(NO2)8Au(PF6)7F6 [Cmmm, orthorhombic] was studied in HSE06+D3, where its computed VBM–CBM gap equals 4.8 eV.

ReRh [Pnma, orthorhombic] (ISPIN = 1) was studied in r²SCAN, where its atomic volume equals 14 Å³ per atom.